Computed values

## surface reaction AlH2(acac)(ads) → AlH2(ads) + acac(ads) on Al/Rh-terminated RhAl(110), acac: acetylacetonate
harmonic transition-state theory on RPBE//rev-vdW-DF2 results
remark: the barrier may be too low, as DFT didn't follow the whole path
decadic logarithm of the forward rate coefficient in s⁻¹ at 200 °C: -30.7
decadic logarithm of the forward rate coefficient in s⁻¹ at 300 °C: -23.0
decadic logarithm of the forward rate coefficient in s⁻¹ at 400 °C: -17.6
log10(k_rev/s⁻¹) at 300 °C, per site at unit coverages: -1.7
base-10 logarithm of the reactive sticking coefficient at 300 °C: -21.1